Calculated properties

Sn₁₁Si [Cm] by PET-OMat-S (machine-learned potential) => atomic volume 35.3 A^3/atom
NbTa₂Si₆ [C222] by TPSS => calculated band gap E_g 0.00 eV